Computed values

| Crystal | System | Method | Remark | Result |
|---|---|---|---|---|
| the reaction SiHBr3* → SiBr3* + H* on Si-terminated HfSi(210) (axes b < c < a) | - | RPBE//rev-vdW-DF2 | it probably has a faster way to split | ETS − EIS, with the adsorbed reactant as initial state 0.00 eV; transition-state energy relative to the gas-phase reactant -0.77 eV |
| the reaction Ir(acac)(CO)2* → Ir(CO)2* + acac* on Ir(111) precovered with 7.4 O per nm² | 1.61 nm² cell, acac: acetylacetonate | RPBE//rev-vdW-DF2 | the barrier may be far too high, as the path may not begin at the reactant's lowest pose; DFT didn't follow the whole path; the reactant is unbound in this method, so this means little | ETS − EIS, with the adsorbed reactant as initial state 1.91 eV |
| reaction Al(dmap)(CH3)2* → Al(dmap)(CH3)* + CH3* on Al/Cu-terminated η2-CuAl(001) (axes b < c < a) | dmap: 1-dimethylamino-2-propoxide | r²SCAN+rVV10//rev-vdW-DF2 | the same calculation in rev-vdW-DF2 missed its lab check | ETS − EIS, with the adsorbed reactant as initial state 0.51 eV; transition-state energy relative to the gas-phase reactant -1.64 eV |
| the reaction C2* → 2 C* on Si-terminated Mo5Si3(110) | - | rev-vdW-DF2 | this method missed its lab check | ETS − EIS, with the adsorbed reactant as initial state 1.73 eV |
| the reaction SiH3Cl* → SiH2Cl* + H* on Si-terminated CoSi2(111) precovered with 1.8 PF3 per nm² | 1.12 nm² cell | rev-vdW-DF2 | this method missed its lab check on clean surfaces' barriers; the saddle is mainly another motion than the bond's breaking; DFT didn't follow the whole path | ETS − EIS, with the adsorbed reactant as initial state 0.58 eV; reverse barrier height, Eb,rev, from products at infinite separation on the surface 1.44 eV |
| the reaction Si2H6* → SiH3SiH2* + H* on Si-terminated tetragonal WSi2(112) precovered with 16.9 F per nm² | 1.24 nm² cell | r²SCAN+rVV10//rev-vdW-DF2 | the same calculation in rev-vdW-DF2 missed its lab check on clean surfaces' barriers; the surface itself rearranges; the layer rearranges into a lower form than its reference; the layer has a lower arrangement that the search missed; counts from the reactant's rearranged layer; the top may be too high, as its layer is in a higher form than the reactant's; may include a further rebuilding of the surface | ETS − EIS, with the adsorbed reactant as initial state 1.40 eV; reverse barrier height, Eb,rev, from products at infinite separation on the surface 1.21 eV |
| the reaction MoO2Cl2* → MoOCl2* + O* on Mo(321) precovered with 7.2 CO per nm² | 1.11 nm² cell | r²SCAN+rVV10//rev-vdW-DF2 | the same calculation in rev-vdW-DF2 missed its lab check on clean surfaces' barriers; the layer rearranges into a higher form than its reference, and a lower one may exist; it may split as it lands | ETS − EIS, with the adsorbed reactant as initial state 0.48 eV |
| reaction Mo((CH3)3CN)2(N(CH3)2)2* → Mo((CH3)3CN)2(CH3NCH2)(N(CH3)2)* + H* on Si-terminated tetragonal MoSi2(112) precovered with 1.8 (CH3)3CN per nm² | lateral cell area: 1.65 nm² | rev-vdW-DF2 | this method missed its lab check on clean surfaces' barriers; the surface itself rearranges; the barrier may be far too high, as the path may not begin at the reactant's lowest pose; only an estimate, as no saddle converged | ETS − EIS, with the adsorbed reactant as initial state 0.78 eV |
| reaction SiH3CH3* → CH3* + SiH3* on Si-terminated PtSi(011) (axes b < a < c) precovered with 15.8 Si per nm² | lateral cell area: 1.58 nm² | optB88-vdW//rev-vdW-DF2 | the same calculation in rev-vdW-DF2 missed its lab check on clean surfaces' barriers; the search may have missed a lower arrangement of the layer | ETS − EIS, with the adsorbed reactant as initial state 1.85 eV; transition-state energy relative to the gas-phase reactant 1.43 eV |
| the reaction Ta(CH3O)5(NH3)* → Ta(CH3OH)(CH3O)4(NH2)* on N-terminated ε-TaN(10-11) | - | rev-vdW-DF2 | this method missed its lab check; the barrier may be too low, as DFT didn't follow the whole path; a much lower path may exist | ETS − EIS, with the adsorbed reactant as initial state 1.88 eV |
| the reaction Rh(CH2CHCH2)(CO)2* → Rh(CH2CHCH)(CO)2* + H* on Rh(111) precovered with 7.9 O per nm² | 1.01 nm² cell | r²SCAN+rVV10//rev-vdW-DF2 | the same calculation in rev-vdW-DF2 missed its lab check on clean surfaces' barriers; the layer rearranges into a higher form than its reference, and a lower one may exist; the barrier may be too high, as the path starts above the reactants' lowest state; the search may have missed a lower arrangement of the layer; the slab's lower magnetic state isn't used | ETS − EIS, with the adsorbed reactant as initial state 1.58 eV |
| RhF6* → RhF5* + F* elementary reaction on Si-terminated MnP-type RhSi ((011) facet, axes b < a < c) with an Rh precoverage of 20.2 per nm² | lateral cell area: 1.58 nm² | r²SCAN+rVV10//rev-vdW-DF2 | the same calculation in rev-vdW-DF2 missed its lab check on clean surfaces' barriers; an adsorbed state may be short-lived | ETS − EIS, with the adsorbed reactant as initial state 0.27 eV |